## Si dangling bond (backed by two N and one O) with Sb in place of the Si near the interface of Si4O5N2 on Si(001), 1.9 Å into the amorphous Si4O5N2 from interface 1
HISS results
remark: one site in one model; not checked against measurements
passivation reaction energy (negative if exothermic) exchanging atoms with rhombohedral Sb and Si (Fermi level at mid-gap of Si): 1.90 eV

## Si dangling bond (backed by one Ge, one O and one Si) with Sb in place of the Si near the interface of HfO2/SiO2 on Si0.75Ge0.25(001) strained to Si, 0.6 Å into the Si0.75Ge0.25 from interface 1, the upper (001) face of Si0.75Ge0.25 against SiO2
HISS results
remark: one site in one model; not checked against measurements
passivation reaction energy (negative if exothermic) exchanging atoms with rhombohedral Sb and Si (Fermi level at mid-gap of Si0.75Ge0.25): 0.23 eV

## a Si dangling bond (backed by two N and one O) with Sb in place of the Si near the interface of SiO2 on Si3N4, 0.7 Å into the amorphous Si3N4 from interface 2
r2SCAN results
remark: one site in one model; not checked against measurements
passivation reaction energy (negative if exothermic) exchanging atoms with rhombohedral Sb and Si (Fermi level at mid-gap of amorphous Si3N4): 1.14 eV